First-principles data

Ir7Rh [Fm-3m] / PET-OMat-S (machine-learned potential) / frequency of the lowest Γ-point optical mode (negative values denote imaginary frequencies): 102.8 1/cm
Al3 As6 B2 In1 [#156] / PBEsol / ΔEf: -0.03 eV atom⁻¹
Hg3 Se1 Te2 [#156] / PBEsol / ΔEf: -0.16 eV atom⁻¹
As3 Ga4 N1 [#38] / PET-OMAD-S (machine-learned potential) / volume per atom: 19.6 A^3/atom